DFT results

compound  space group  functional  computed bandgap energy [eV]  experimental value
HfTa₂C₃  P2/m  optB88-vdW  0.00  -
6H-zinc sulfide  P6₃mc  HSE06@PBE  3.20  band gap 3.84 eV (6H)
Cu2PbPAs  P4mm  SCAN  0.00  -
BaSrO2  P4/mmm  AM05  2.14  -